Computed values

formula  space group  theory  remark  static dielectric constant
monoclinic Pb3S2BrCl  Cm  GGA-PBEsol  doubtful  35
rhombohedral Cs3InCl6  R-3  BLYP  -  7